First-principles data

gas-phase formation of ScHCl₂ and GeH₃Cl from ScCl₃ and GeH₄ via ligand exchange by ωB97X-D3(BJ) -> Sc-H distance (new bond in the first product) 1.79 Å, Sc-H Mayer bond order (new bond in the first product) 0.96, Hirshfeld charge on the Sc in the first product 0.71 e, Ge-Cl distance (new bond in the second product) 2.15 Å, Ge-Cl Mayer bond order (new bond in the second product) 1.01, Hirshfeld charge on the Ge in the second product 0.33 e